Computed values

compound & system & method & remark & Sb(center)–H(ligand) distance [Å] & internuclear separation R(Sb–O) [Å] & H–Sb–H angle [degrees] & minimum H-Sb-O angle [degrees] & widest angle at antimony between Sb–H and Sb–O bonds [degrees] \\
\hline
gaseous SbH2(OtBu)⁺ & doublet, cation of: (tert-butoxo)dihydridoantimony & ωB97X-D3(BJ) & the ion is at best metastable & 1.690 & 1.889 & 107 & 99 & 108 \\